r²SCAN+U+rVV10 run on Cu₂BaTlCl₆ [C2/c] finished: calculated band gap = 0.00 eV
r2SCAN run on InHfRh₂ [P4/mmm] finished: calculated band gap = 0.00 eV
r²SCAN+rVV10 run on La₆SiS₃Cl₂ [C2/m] finished: calculated band gap = 0.00 eV
HSE06 run on GaAgIBr₃ [P1] finished: calculated band gap = 3.76 eV
HSE06 run on ordered CdGe₀.₅Si₀.₅As₂ [I4̄] finished: calculated band gap = 1.01 eV
r2SCAN run on Y₆As₅F [C2/m] finished: calculated band gap = 0.00 eV
HSE06 run on C₆H₆FN [Pca2₁] finished: calculated band gap = 3.63 eV
r2SCAN run on Ca2PdCuSb2 [P-6m2] finished: calculated band gap = 0.00 eV
HSE06 run on NaIn(TeO3)2 [Pbca] finished: calculated band gap = 4.34 eV
HSE06 run on U₃LiRb₃S₈ [R3̄m] finished: calculated band gap = 2.36 eV
HSE06 run on CaCs₂At₂Cl₂ [I4/mmm] finished: calculated band gap = 4.62 eV
r2SCAN run on Cu₆EuP₂ [P4/mmm] finished: calculated band gap = 0.00 eV
r2SCAN run on Zn₂MnSr₂As₂O₂ [I4/mmm] finished: calculated band gap = 0.00 eV
HSE06 run on BiSn₂Mg [P2₁/m] finished: calculated band gap = 0.00 eV
r2SCAN run on GaIrTh [P6̄2m] finished: calculated band gap = 0.00 eV
r2SCAN run on PuPtK₂O₆ [Fm3̄m] finished: calculated band gap = 0.00 eV